First-principles data

With r2SCAN, we obtain for orthorhombic Y$_2$Ni$_3$Al$_5$ intermetallic (space group Cmc2$_1$) an interband ε2 (0.5 eV) of 84, an interband ε2 (0.75 eV) of 50, an interband ε2 (1 eV) of 38, an interband ε2 (1.25 eV) of 26, an interband ε2 (1.5 eV) of 20 and an interband ε2 (2 eV) of 19. Calculations on hexagonal nickel zinc germanide Ni$_6$Zn$_2$Ge (space group P-62m) with r2SCAN yield an interband ε2 (0.5 eV) of 92, an interband ε2 (0.75 eV) of 66, an interband ε2 (1 eV) of 41, an interband ε2 (1.25 eV) of 24, an interband ε2 (1.5 eV) of 18 and an interband ε2 (2 eV) of 14.